Calculated properties

wurtzite gallium mononitride, nearest-neighbor Sn<sub>Ga</sub>–Sc<sub>Ga</sub> pair, q = +1
functional: DFT (r2SCAN)
average Bader charge of 2 Ga atoms 3.6 Å from the defect center: 1.62 e
net atomic charge from Bader analysis for one Ga atom 4.0 Å from the center of the defect: 1.61 e
average Bader charge of 2 Ga atoms 4.2 Å from the defect center: 1.62 e
net atomic charge from Bader analysis for one N atom 4.5 Å from the center of the defect: -1.62 e
average Bader charge of 2 Ga atoms 4.6 Å from the defect center: 1.61 e

β-Ga2O3 (C2/m), C on O's site next to S on O's site, charge 0, on the O site with 3 Ga at 1.84 to 1.94 Å
functional: DFT (r2SCAN)
average Bader charge of 2 Ga atoms 2.3 Å from the defect center: 1.72 e
net atomic charge from Bader analysis for one Ga atom 2.4 Å from the center of the defect: 1.81 e
average Bader charge of 2 Ga atoms 2.6 Å from the defect center: 1.78 e
net atomic charge from Bader analysis for one Ga atom 2.7 Å from the center of the defect: 1.88 e
average Bader charge of 4 O atoms 2.7 Å from the defect center: -1.31 e
average Bader charge of 2 O atoms 3.4 Å from the defect center: -1.30 e